Simulation summary

When a nearest-neighbor Ga_As–Si_As pair in zincblende gallium monoarsenide (No. 216) (charge 0, spin 1/2, about C1 symmetry, nucleus: As with 4 Ga at 2.45 to 2.47 Å, 4.01 Å from the atom with the most spin) is calculated with r²SCAN on HSE06 geometries (remark: sensitive to the k-mesh), the quadrupole coupling eQVzz/h of ⁷⁵As is -27.7 MHz and the net spin on the atom (in its Voronoi cell) is 0.062 electrons.